Calculated properties

Q: What does r2SCAN+D4 give for rhombohedral Li4CaMgSi2(11-20) (#160) (d_slab = 4.5 Å)?
A: The valence band maximum below the vacuum level is 2.97 eV.

Measurements on SiO2 (amorphous) find an ionisation energy of 9.4 eV.
Task: estimate the r2SCAN+D3(BJ) result for a (0001)-oriented surface of quartz (SiO2) (#154) (d_slab = 7.3 Å).
Answer: valence band maximum below the vacuum level 8.77 eV